First-principles data

According to r²SCAN molecular dynamics, one impact of a neutral 25 eV Ar atom on (101) face of α-cristobalite SiO2, hydroxylated with 4.9 single silanols per nm², then loaded with 2.5 HCl per nm² (incident along the normal, aimed at a point 0.1 Å from the highest Si atom, on a line that passes 1.16 Å from H 0.5 Å above the top and 0.81 Å from O 0.1 Å below the top, slab at 0 K, depths below the host's highest atom, negative above it) (remark: the total energy wasn't well conserved; one trajectory, not a mean) has a gain in potential energy (at 346 fs) of 4.93 eV and a gain in potential energy (at 508 fs) of 3.46 eV.
At the r²SCAN molecular dynamics level, one impact of a neutral 25 eV Ne atom on self-standing graphene sheet (incident along the normal, aimed at a point 0.1 Å from the highest C atom, on a line that passes 0.10 Å from C at the top and 1.36 Å from C at the top, slab at 0 K, depths below the host's highest atom, negative above it) (remark: one trajectory, not a mean) shows a gain in potential energy (at 51.8 fs) of 12.31 eV and a gain in potential energy (at 92 fs) of 11.02 eV.
According to r²SCAN molecular dynamics, one impact of a neutral 25 eV Ar atom on fluorinated monoclinic HfO2(-111), with 18.3 F per nm², after adding 3.1 HF per nm² (incident along the normal, on a line that passes 1.60 Å from F 2.5 Å below the top and 0.76 Å from F 3.6 Å below the top, slab at 0 K, depths below the host's highest atom, negative above it) (remark: the total energy wasn't well conserved; one trajectory, not a mean) has a gain in potential energy (at 36.8 fs) of 2.20 eV, a gain in potential energy (at 43 fs) of 6.17 eV, a gain in potential energy (at 48.4 fs) of 9.08 eV, a gain in potential energy (at 88.4 fs) of 11.64 eV, a gain in potential energy (at 185.9 fs) of 9.39 eV and a gain in potential energy (at 286.4 fs) of 8.07 eV.
According to r²SCAN molecular dynamics, one impact of a neutral 25 eV He atom on clean Mo(110) (incident along the normal, aimed at a point 0.1 Å from the highest Mo atom, on a line that passes 0.10 Å from Mo at the top and 1.47 Å from Mo 2.1 Å below the top, slab at 0 K, depths below the host's highest atom, negative above it) (remark: one trajectory, not a mean) has a gain in potential energy (at 11.8 fs) of 0.62 eV, a gain in potential energy (at 13.8 fs) of 0.30 eV, a gain in potential energy (at 15.9 fs) of 0.25 eV, a gain in potential energy (at 57.6 fs) of 2.09 eV and a gain in potential energy (at 99.6 fs) of 2.35 eV.
At the r²SCAN molecular dynamics level, the recoil ejection of WF from the surface of initially bare W(110), then modified (added F: 7.1 per nm²) (kick along the outward normal to the group WF as a whole with ligands that it shared with its neighbours, which has 10 W-W, 1 W-F and 1 F-W bonds to the surface and whose W lies 1.55 Å below the highest atom, 0.85 nm² cell at 0 K, one trajectory after a recoil of 11.99 eV) shows a gain in potential energy (at 180.44 fs) of 9.44 eV and a gain in potential energy (at 249.09 fs) of 9.28 eV.
At the r²SCAN molecular dynamics level, one impact of a neutral 5 eV H atom on clean Ru(0001) (incident along the normal, on a line that passes 0.77 Å from Ru at the top and 1.30 Å from Ru 2.0 Å below the top, slab at 0 K, depths below the host's highest atom, negative above it) (remark: one trajectory, not a mean; leaves out the loss to the electrons, which may be larger) shows a gain in potential energy (at 11.6 fs) of -2.11 eV, a gain in potential energy (at 15 fs) of -1.92 eV, a gain in potential energy (at 18.4 fs) of -2.27 eV, a gain in potential energy (at 24.1 fs) of -0.38 eV, a gain in potential energy (at 28.1 fs) of -0.11 eV and a gain in potential energy (at 69.4 fs) of 0.10 eV.
According to r²SCAN molecular dynamics, the recoil ejection of F from the surface of a-Al2O3 with F (reconstructed) (kick along the outward normal to the F atom, which has 2 F-Al bonds to the surface and lies 1.58 Å below the highest atom, 1.11 nm² cell at 0 K, one trajectory after a recoil of 9.44 eV) (remark: a learned potential made the glass) has a gain in potential energy (at 5.63 fs) of 1.27 eV, a gain in potential energy (at 11.9 fs) of 3.22 eV, a gain in potential energy (at 17.93 fs) of 4.58 eV, a gain in potential energy (at 26.36 fs) of 5.83 eV, a gain in potential energy (at 36.29 fs) of 6.66 eV and a gain in potential energy (at 47.66 fs) of 7.15 eV.
According to r²SCAN molecular dynamics, the recoil ejection of Si from the surface of F-terminated Si(111) (one F per surface Si atom) (kick along the outward normal to the Si atom, which has 4 Si-Si bonds to the surface and lies 2.36 Å below the highest atom, 1.15 nm² cell at 0 K, one trajectory after a recoil of 13.01 eV) has a gain in potential energy (at 54.51 fs) of 8.49 eV, a gain in potential energy (at 66.34 fs) of 9.45 eV, a gain in potential energy (at 84.5 fs) of 10.85 eV and a gain in potential energy (at 110.65 fs) of 11.26 eV.
At the r²SCAN molecular dynamics level, one impact of a neutral 50 eV Ar atom on bare Ge(100)-p(2×2) surface with asymmetric dimers (incident along the normal, on a line that passes 0.78 Å from Ge 3.0 Å below the top and 1.28 Å from Ge 4.4 Å below the top, slab at 0 K, depths below the host's highest atom, negative above it) (remark: one trajectory, not a mean) shows a gain in potential energy (at 26.7 fs) of 16.44 eV, a gain in potential energy (at 30 fs) of 24.04 eV, a gain in potential energy (at 89.8 fs) of 18.61 eV, a gain in potential energy (at 218.1 fs) of 31.04 eV, a gain in potential energy (at 419.1 fs) of 24.57 eV and a gain in potential energy (at 608.1 fs) of 20.79 eV.
At the r²SCAN molecular dynamics level, the recoil ejection of GaF from the surface of initially bare amorphous InGaZnO4, with O replaced by 2 F at 0.9 per nm² (kick along the outward normal to the group GaF as a whole with ligands that it shared with its neighbours, which has 3 Ga-O, 1 Ga-F and 1 F-In bonds to the surface and whose Ga lies 1.48 Å below the highest atom, 1.16 nm² cell at 0 K, one trajectory after a recoil of 17.18 eV) (remark: a learned potential made the glass) shows a gain in potential energy (at 82.48 fs) of 10.60 eV, a gain in potential energy (at 103.62 fs) of 11.28 eV, a gain in potential energy (at 126.56 fs) of 11.73 eV, a gain in potential energy (at 158.11 fs) of 12.13 eV, a gain in potential energy (at 191.11 fs) of 12.55 eV and a gain in potential energy (at 224.11 fs) of 12.28 eV.
According to r²SCAN molecular dynamics, one impact of a neutral 25 eV Ar atom on β-phase Si3N4(0001) bearing NH2 and NH at 6.0 and 6.0 per nm², after addition of HCl at 2.7 per nm² (incident along the normal, aimed at a point 0.1 Å from the highest Si atom, on a line that passes 1.66 Å from H 4.3 Å above the top and 1.73 Å from N 3.3 Å above the top, slab at 0 K, depths below the host's highest atom, negative above it) (remark: the total energy wasn't well conserved; one trajectory, not a mean) has a gain in potential energy (at 37.7 fs) of 2.63 eV, a gain in potential energy (at 44.3 fs) of 4.29 eV, a gain in potential energy (at 54.4 fs) of 8.19 eV, a gain in potential energy (at 71.3 fs) of 8.60 eV, a gain in potential energy (at 137.3 fs) of 13.65 eV and a gain in potential energy (at 242 fs) of 10.89 eV.
According to r²SCAN molecular dynamics, one impact of a neutral 15 eV Ar atom on p(2×2) buckled-dimer model of the bare Si0.5Ge0.5(100) surface (incident along the normal, aimed at a point 0.1 Å from the highest atom, which is Ge, on a line that passes 0.09 Å from Ge at the top and 1.84 Å from Ge 1.7 Å below the top, slab at 0 K, depths below the host's highest atom, negative above it) (remark: one trajectory, not a mean) has a gain in potential energy (at 78.2 fs) of 3.66 eV, a gain in potential energy (at 119.7 fs) of 8.01 eV and a gain in potential energy (at 539.7 fs) of 7.58 eV.
According to r²SCAN molecular dynamics, one impact of a neutral 25 eV Ar atom on Cu(111) loaded with 9.1 Cl per nm², starting from the bare surface (incident along the normal, aimed at a point 0.1 Å from the highest Cu atom, on a line that passes 1.83 Å from Cl 1.6 Å above the top and 1.97 Å from Cl 1.6 Å above the top, slab at 0 K, depths below the host's highest atom, negative above it) (remark: one trajectory, not a mean) has a gain in potential energy (at 1.2 fs) of -0.02 eV, a gain in potential energy (at 7.1 fs) of 0.13 eV, a gain in potential energy (at 13.1 fs) of 1.18 eV, a gain in potential energy (at 19.3 fs) of 4.92 eV, a gain in potential energy (at 26.5 fs) of 10.25 eV and a gain in potential energy (at 38.6 fs) of 11.89 eV.
According to r²SCAN molecular dynamics, one impact of a neutral 35 eV Ar atom on clean TiN(100) surface (incident along the normal, aimed at a point 0.1 Å from the middle of the widest gap between the top atoms, on a line that passes 1.40 Å from N at the top and 1.58 Å from N at the top, slab at 0 K, depths below the host's highest atom, negative above it) (remark: one trajectory, not a mean) has a gain in potential energy (at 29.8 fs) of 19.32 eV, a gain in potential energy (at 52.6 fs) of 22.68 eV, a gain in potential energy (at 117.1 fs) of 21.34 eV, a gain in potential energy (at 147.1 fs) of 11.62 eV, a gain in potential energy (at 170.1 fs) of 9.62 eV and a gain in potential energy (at 192.6 fs) of 13.88 eV.
At the r²SCAN molecular dynamics level, the recoil ejection of Zn from the surface of bare wurtzite ZnO(10-10) (kick along the outward normal to the Zn atom, which has 3 Zn-O bonds to the surface and lies 0.34 Å below the highest atom, 1.34 nm² cell at 0 K, one trajectory after a recoil of 9.847 eV) shows a gain in potential energy (at 110.18 fs) of 7.07 eV and a gain in potential energy (at 146.18 fs) of 7.61 eV.
At the r²SCAN molecular dynamics level, one impact of a neutral 50 eV Ar atom on monolayer MoS2 (incident at 75° from the normal, on a line that passes 1.18 Å from S at the top and 0.63 Å from S at the top, slab at 0 K, depths below the host's highest atom, negative above it) (remark: one trajectory, not a mean) shows a gain in potential energy (at 122 fs) of 3.19 eV, a gain in potential energy (at 165.6 fs) of 1.52 eV and a gain in potential energy (at 205.8 fs) of 2.73 eV.